Calculated properties

rev-vdW-DF2 predicts that the surface step SiClOC(CH3)(CHC(CH3)(O))* → SiOC(CH3)(CHC(CH3)(O))* + Cl* on the Si-terminated NiSi2(111) surface (remark: this method missed its lab check) has an activation energy from the adsorbed reactant of 0.68 eV.

HSE06 on r2SCAN geometries predicts that an In atom (bonded to 4 O; to 5 O without the defect; 3.28 Å from the defect) at an O vacancy holding one H (charge -1; as H on metal; the missing O was bonded to 1 In, 1 Ga and 1 Zn; nearest metals Zn at 1.6 Å, Ga at 2.0 Å, In at 2.5 Å, Ga at 3.2 Å and Zn at 3.7 Å) in amorphous InGaZnO4 of low density (4.75 g/cm³) (remark: such values missed their lab check, which had only other elements; a learned potential made the glass; metals trap two of the electrons, and in HSE06 such forms are almost never as stable as charge +1) has a nuclear quadrupole interaction constant C_Q(¹¹⁵In) of -263 MHz.

ωB97M-V/SMD//B3LYP-D4 predicts that Si-H scission by H2O (aq., Si(GeH3)3-H cluster for SiGe) (3 additional explicit water molecules, pure water, associative mechanism) (remark: this method missed its lab check) has a gas-phase electronic energy component of the Gibbs free energy of activation at 25 °C of 134.1 kJ/mol, a contribution of implicit solvation to the free energy of activation at 25 °C of -27.8 kJ/mol, a contribution of the zero-point energy change to the free energy of activation at 25 °C of -9.7 kJ/mol, a finite-temperature enthalpy correction to the Gibbs free energy barrier (without ZPVE) at 25 °C of -1.6 kJ/mol and an activation entropy term −TΔS‡ at 25 °C of 49.3 kJ/mol.

r2SCAN+rVV10//rev-vdW-DF2 gives the reaction Mo(PhEt)* + O* → Mo(cyclo[C(CHCH3)CHCHCHCHCH])* + OH* on Mo(110) (PhEt: ethylbenzene) (remark: this method puts whole depositions too far uphill) a ΔE of reaction with adsorbates at infinite separation of 0.50 eV.

LAK on r2SCAN geometries gives a Ga atom (bonded to 5 O at 1.89 to 2.16 Å) in a-Ga-Zn-O (cation ratio Ga:Zn = 5:1) (quenched, defect-free, sample ID 2) (remark: such values missed their lab check; a learned potential made the glass) a ⁷¹Ga QCC (C_Q) of -11.6 MHz.

rev-vdW-DF2//r2SCAN+rVV10 predicts that the reaction P(SiH3)3(g) + Cl* → P(SiH3)2* + SiH3Cl(g) (exchange with a surface group; the two bonds swap partners) at a surface Ge atom on Ge(110)-Cl surface (surface cell area 1.36 nm²) (remark: not checked against measurements; includes a rearrangement after desorption; includes the strain of a crowded layer) has an energy needed to release the adsorbed product into the gas phase of -1.75 eV.

r2SCAN + Boltzmann transport with a constant mean free path predicts that Nb2C [P-3m1] (r2SCAN structure) (remark: this method missed its lab check; the lattice has imaginary phonons at 295 K in one or more functionals) has a normal Hall coefficient at 295 K (low field along a, negative for n-type conduction) of -18.7 ×10⁻¹⁰ m³/C, a 295 K low-field ordinary Hall coefficient (B along c, electrons negative, holes positive) of -16.0 ×10⁻¹⁰ m³/C and a directionally averaged low-field Hall coefficient R0 at T = 295 K of -17.8 ×10⁻¹⁰ m³/C.

r²SCAN predicts that an O atom (bonded to 2 In and 1 Ga; 3.74 Å from the defect) at an O vacancy (charge 0; the missing O was bonded to 2 In and 1 Ga; nearest metals Ga at 1.6 Å, In at 1.9 Å, In at 2.6 Å, In at 3.5 Å and In at 3.7 Å) in a-In–Ga–Zn–O with cation ratio In:Ga:Zn = 3:1:1 (remark: not checked against measurements; a learned potential made the glass; it may ionize in a larger cell; with the core hole its sign may differ) has an initial-state oxygen 1s core-electron binding energy minus its mean value in the film without defects of -0.01 eV and an initial-state contribution to the O 1s binding energy shift, referenced to the same atom with no defect present of 0.03 eV.

PBEsol ΔSCF on r2SCAN+rVV10 geometries predicts that an F atom (bonded to H, and to Ru of the surface; donating an H bond to O) of intact adsorbed HF on Ru(0001)-(2×2) with 0.25 ML of O in hcp sites (coverage = 0.99/nm2) (remark: its lab check passed, but had no case like this) has a F 1s core-level binding energy (CLBE, Fermi-level reference, aligned to one measured peak) of 686.26 eV.

PBEsol + defect scattering theory predicts that off-center O on Au's site in Au [Fm-3m] has a residual resistivity increase per at.% of defects, dilute limit of 7.98 μΩ cm per at.%.

ωB97M-V//PBE0-D3(BJ) gives the gas-phase reaction GaH2(NMe2) → GaH(NMe2) + H (remark: not checked against measurements) a bond dissociation enthalpy (BDE) at 298 K of 344.7 kJ/mol, a reaction Gibbs energy, ΔrG, at T = 298 K and p = 1 bar of 308 kJ/mol, a reaction Gibbs energy, ΔrG, at T = 500 K and p = 1 bar of 282 kJ/mol and a reaction Gibbs energy, ΔrG, at T = 700 K and p = 1 bar of 256 kJ/mol.

r2SCAN+rVV10 gives the reaction C3H8(g) → CH(CH3)2* + H* (dissociative adsorption; CH(CH3)2 goes to the Si atom and H to the C atom) at two bonded surface atoms (bare Si and bare C) on 4H-polytype SiC(11-20) otherwise covered by H (surface cell area 1.07 nm²) (remark: this method missed its lab check on barriers; a lower path may exist) an activation barrier relative to the adsorbed state of 1.35 eV, an ETS − E(separated reactants) of 0.92 eV, a reverse barrier height Eb,rev of 3.31 eV and an overall energy barrier (largest rise from any state to a later one) of 1.35 eV.

HSE06 ΔSCF on r2SCAN+rVV10 geometries predicts that an O atom (bonded to O and Si of the surface) of adsorbed atomic O on α-quartz SiO2(0001) with 9.7 geminal silanols per nm² (coverage 0.70 per nm²) (remark: its lab check passed, but had no case like this; at best metastable, as a reacted form is lower; a bond of the surface opens; less sure, as electrons probably drifted into a level that the hole pulls down) has an O 1s binding energy (referenced to the vacuum level of the adsorbate-free surface, calibrated to one measured line) of 539.10 eV and an O 1s core-level shift with respect to the substrate line of 1.11 eV.

harmonic transition-state theory on RPBE//rev-vdW-DF2 gives the decomposition of adsorbed Al(acac)(CH3)2 to adsorbed Al(CH3)2 and an adsorbed acetylacetonate ligand on the Al/Sc-terminated (111) surface of Al3Sc (acac: acetylacetonate) (remark: an earlier saddle may be higher; the reactant is unbound in this method, so this means little) a log10 kf(200 °C) in s⁻¹ of 9.3, a log10 kf(300 °C) in s⁻¹ of 10.0 and a log10 kf(400 °C) in s⁻¹ of 10.5.

r²SCAN predicts that the coincidence interface of Si-terminated NiSi2(111) with Si-terminated 3C-SiC(111) (9:13 surface unit cells, twist angle 13.9°, in-plane strain in SiC of 2.9% and 2.9%) (remark: an idealized interface) has a shortest Ni–C interatomic distance across the interface of 3.58 Å, a shortest Ni–Si interatomic distance across the interface of 2.62 Å, a shortest Si–C interatomic distance across the interface of 3.05 Å and a shortest Si-Si distance across the interface of 2.33 Å.

CCSD(T)//ωB97X-D3(BJ) gives the gas-phase dissociative electron attachment e⁻ + Et2S → CH3CH2SCH2CH2 + H⁻ (parent molecule: diethyl sulfide) (remark: not checked against measurements) a thermochemical threshold at 0 K of 3.53 eV.

B2GP-PLYP-D3(BJ)//ωB97X-D3(BJ) gives dissociative electron attachment to gas-phase (LiI)2 yielding LiI⁻ and LiI (remark: not checked against measurements) a thermochemical threshold at 0 K of 1.29 eV.

HSE06 on r2SCAN+rVV10 geometries gives Gd,Ti-codoped t-Hf0.5Zr0.5O2 (P42/nmc) with 6.25% Gd and 3.12% Ti on the cation sublattice and 1.56% of O sites vacant for charge compensation (stress-free, Zr15Hf14Gd2TiO63 SQS supercell, one configuration) (remark: not checked against measurements; 4f levels left out) an energy of the highest filled state with respect to the polar Pca2_1 phase's, with the anions as the alignment reference of -0.11 eV and a ΔEC relative to the polar Pca21 phase (aligned at the anions) of 0.80 eV.

r2SCAN+rVV10 gives free-standing monolayer 1H-MoS2 with a 21.8°, S-S-bonded 5-7 tilt boundary and one adsorbed Al atom (TS for passing through the sheet) (remark: the spin state depends on the k-mesh; the highest hop lies on one face, not in the crossing) a Hirshfeld magnetic moment of Al of 0.01 Bohr magnetons and a net spin moment of 3 Bohr magnetons.

rev-vdW-DF2 predicts that an ordered monolayer of the carboxylic acid C19H38O2 (R-COOH → RCOO* + H*, R = octadecyl, H* on a surface anion) on bare monoclinic WO3(001) (1.84 molecules per nm², 1 per cell) (remark: this kind of calculation missed its lab check; protons moved, so the layer isn't quite the equation's product) has a height of the monolayer's topmost atom above that of the uncoated surface, excluding hydrogen atoms of 8.3 Å.

PBEsol ΔSCF on r2SCAN geometries predicts that the (O_N–S_N) defect complex in wurtzite AlN [#186] (charge 0, atom: O with 3 Al at 1.76 to 1.88 Å, part of the defect) (remark: such values missed their lab check) has an O 1s BE shift referenced to the oxygen-on-nitrogen defect with charge +1 of -2.59 eV.

PBEsol + Kubo-Greenwood gives a-Mo54Si36O10 (liquid-quenched, without atomic vibrations) (remark: the same calculation in r2SCAN missed its lab check on glasses; a learned potential made the glass) a residual dc resistivity of 188 μΩ cm.

a collision-limit estimate on CCSD(T)//PBE0-D3(BJ) gives the gas-phase reaction SiMeCl3 → SiCl3 + Me (remark: not checked against measurements) a common logarithm of an upper bound on the high-pressure-limit rate constant in s⁻¹ at 200 °C of -24.7, a common logarithm of an upper bound on the high-pressure-limit rate constant in s⁻¹ at 300 °C of -17.1 and a common logarithm of an upper bound on the high-pressure-limit rate constant in s⁻¹ at 400 °C of -11.9.

r2SCAN-D4//ωB97X-D3(BJ) predicts that the gas-phase proton-transfer reaction Ir(CH2CHCH2)(CO)3 + CH3OH → Ir(CH3O)(CO)3 + CH3CHCH2 (remark: the same calculation in ωB97M-V missed its lab check on transition metals' reaction enthalpies) has a reaction enthalpy ΔHr (298 K) of 27.8 kJ/mol.

transition-state theory on HSE06-D3(BJ)//r2SCAN+rVV10 gives the reaction [C6H7N]* + MoCl5 → [C6H7N]·MoCl5 at a full inhibitor layer of aniline (bound by aniline → C6H6N* + H*; 1.7 per nm²) on bare amorphous HfO2 surface (in-plane cell area 1.19 nm², pressure of the gas 10 Pa) (remark: not checked against measurements; one patch of a glass that a learned potential made; with estimated vibrations) an activation energy of the reaction from the adsorbed state, from the local Arrhenius slope at 400 °C of 1.54 eV, a log10 k_fwd (k_fwd in s⁻¹, adsorbed reactant) at 400 °C of 1.7 and a log10 of the reactive uptake coefficient at 400 °C of -7.9.

scalar-relativistic r2SCAN gives a free pair of neutral zinc and silver atoms (energetically most favorable electronic state identified) an energy of the HOMO with the atoms 0.7 Å apart of -4.04 eV, an energy of the HOMO with the atoms 0.8 Å apart of -4.67 eV, an energy of the HOMO with the atoms 0.9 Å apart of -5.30 eV, an energy of the HOMO with the atoms 1 Å apart of -5.19 eV, an energy of the HOMO with the atoms 1.1 Å apart of -3.96 eV and an energy of the HOMO with the atoms 1.2 Å apart of -3.81 eV.

PBE0-D3(BJ) gives gaseous SiF4 an electric dipole moment of 0.00 D, an energy of the highest occupied molecular orbital (HOMO) of -12.80 eV, a calculated HOMO/LUMO gap, ΔE(H-L) of 12.28 eV, an E_ZPE of 33.0 kJ/mol and a standard absolute entropy, 298 K of 284 J/(mol K).

rev-vdW-DF2 predicts that CHNH2(a) → CNH2(a) + H(a) on the Al-terminated (001) face of θ-CuAl2 has a d(C–H) at the transition state for the bond being cleaved of 1.99 Å, a TS imaginary mode frequency with a frozen slab (absolute value) of 415 cm-1, a net atomic Bader charges summed over the adsorbate in the transition state of -1.63 e and a zero-point energy correction to the forward activation energy of -0.19 eV.

r²SCAN gives a Zn atom (neighbours O at 1.92, 1.96, 2.05 and 2.16 Å; nearest metal In at 3.02 Å) in a-In–Ga–Zn–O with cation ratio In:Ga:Zn = 2:1:1 (quenched, defect-free, sample ID 2) (remark: not checked against measurements; a learned potential made the glass) an initial-state zinc 1s core-electron binding energy minus its mean value in the film without defects of 0.19 eV.

GGA-PBEsol predicts that Li2AuIn [#216] (remark: not checked against measurements) has a G/A (ballistic) across (001) of 0.784 ×10¹⁵ S/m², a G/A (ballistic) across (110) of 0.763 ×10¹⁵ S/m², a G/A (ballistic) across (111) of 0.779 ×10¹⁵ S/m² and a ballistic conductance per area, mean over all planes of 0.774 ×10¹⁵ S/m².

PBEsol on rescaled r2SCAN geometries gives F migration by the interstitial mechanism in TaC [Fm-3m] (at rest F takes a site of C and pushes that atom out) (remark: not checked against measurements) a migration barrier for 3D diffusion without ZPE correction of 1.30 eV and a 3D diffusion barrier with r2SCAN zero-point correction of 1.31 eV.

r²SCAN gives an O vacancy near the interface of amorphous HfO2 on amorphous In2O3 (2.6 Å into the amorphous In2O3 from interface 2, at a site bonded to 4 In) (remark: one site in one model; shallow levels aren't counted; a lower structure may be missing) an only stable charge state within the gap of amorphous In2O3 of 2 e.